Computed values

crystal	space group	functional	E_f [eV per atom]
CsRbPdCl6	F-43m	PET-MAD-S 1.6 (machine-learned potential)	-1.4
HfZrV2Te8	P2/m	PBE+D3(BJ)	-0.6